Simulation summary

crystal & symmetry & functional & average interband ε₂ between 800 and 2500 nm \\
\hline
ZrCoNi2 & P4/mmm & DFT (r2SCAN) & 23 \\
NiSbP & P2$_{1}$/c & DFT (r2SCAN) & 23 \\
Pd$_{4}$PtAg$_{3}$ & C2/m & DFT (r2SCAN) & 36 \\
La$_{3}$Al$_{2}$Ge$_{4}$ & C2/m & DFT (r2SCAN) & 33 \\